Lu$_3$La$_5$O$_{12}$ (space group Pm) was studied in PBEsol (remark: doubtful: the cell and its end members may not have kept one structure), where its mixing energy relative to La$_2$O$_3$ and Lu$_2$O$_3$ in the Pnma structure equals 60.63 meV/atom.

LuLaO$_3$ (space group Pmn2$_1$) was studied in AM05 (remark: doubtful: it includes the strain energy of another functional's geometry), where its mixing energy relative to La$_2$O$_3$ and Lu$_2$O$_3$ in the Pnma structure equals 52.81 meV/atom.